Simulation summary

a rearranged form of bare monoclinic HfO2(001), after replacing 5.7 O per nm² by 2 Br each (1.05 nm² cell) was studied in rev-vdW-DF2//r2SCAN+rVV10 (remark: a rebuilt layer, which a real surface needn't reach), where its vacuum level shift relative to the unmodified surface, referenced to the electrostatic potential deep in the slab equals 0.40 eV.